Simulation summary

hydroxyl-covered monoclinic HfO2(-111) with OH densities of 2.3 nm⁻² (terminal) and 2.3 nm⁻² (bridging), surface Hf atom (bonded to 6 O, and to N of the adsorbate; 1.5 Å below the adsorbate-free surface's top heavy atom) beside intact adsorbed SiMe2(NMe2)2, adsorbed at a surface density of 0.76 × 10¹⁴ per cm²
functional: r2SCAN ΔSCF on r2SCAN+rVV10 geometries
remark: its lab check passed, but had no case like this; its calibration, in a metal, may not carry over; less sure for a transition metal in a compound
binding energy Eb of the hafnium 4f7/2 level with respect to the vacuum level of the surface without adsorbates (calibrated to one measured line): 21.57 eV